crystal; space group; method; result
Ba₄O₈PdTa; Cmmm; r²SCAN; "average Ba Bader charge 1.56 e; average Pd Bader charge 1.25 e; average Ta Bader charge 2.92 e; average O Bader charge -1.30 e"
Ca2ZnGa3; Cm; r²SCAN; "absorption cross section per particle volume (C_abs/V) for a small sphere immersed in water, 400 to 700 nm 11 μm²/μm³; absorption cross section per particle volume (C_abs/V) for a small sphere immersed in water, 700 to 1350 nm 4.9 μm²/μm³"